Crystal  System  Functional  Remark  Result
Cl diffusion along the Σ9 (221)[1-10] symmetric tilt grain boundary in fcc Rh  -  r2SCAN  this method missed its lab check  energy of the substitutional Cl above the most stable state of Cl there 0.00 eV; energy of the pair of substitutional Cl and a vacancy on Rh sites above the most stable state of Cl there 0.44 eV; energy of the Cl interstitial or interstitialcy above the most stable state of Cl there 0.64 eV
zinc blende SiC  vanadium substitutional on Si, in its lowest form at each charge  HSE06  not checked against measurements  isotropic principal value of the elastic dipole (positive if it expands the crystal) (charge -1, Fermi level at the valence band top) 9.1 eV